DFT results

| Crystal | Space group | System | Functional | Result |
|---|---|---|---|---|
| rhombohedral FeVB2O6 | R-3 | transition: Curie | PBE force theorem, Monte Carlo | force-theorem Curie point 295 K |
| rhombohedral SnFe3Sr4O12 | R-3 | - | r²SCAN+U | volume per atom 12 Å³ per atom |
| SiB2O5 | C2 | - | r²SCAN0 | net spin moment 0.0 μ_B/atom |
| triclinic Mn3Ca2Si5N10 | P1 | - | DFT-r2SCAN | net spin moment 0.0 μ_B/atom |